## (101)-oriented alpha-cristobalite SiO2 with a silanol number of 4.9 OH/nm2 (all single silanols), reaction O-InMe2* + H → O-InMe(CH2)* + H2 (hydrogen abstraction by a radical; following O-H* + InMe3 → O-InMe2* + CH4; the grafted In is bonded to one O and one OH of the surface), calculated in a cell of 1.63 square nanometers
RPBE//r2SCAN+rVV10 results
remark: not checked against measurements; no other adsorption site was searched
energy change on reactant adsorption (adsorbed minus separated): 0.04 eV

## otherwise H-covered Si(001)-2×1, reaction SiH3CH3(g) → SiH2CH3* + H* (dissociative adsorption) at the two atoms of one dimer (bare Si and bare Si), 2.36 nm² cell
rev-vdW-DF2//r2SCAN+rVV10 results
remark: not checked against measurements
energy of adsorption before reaction, with negative values for bound states: -0.45 eV
energy of the product relative to the separated reactants: -2.22 eV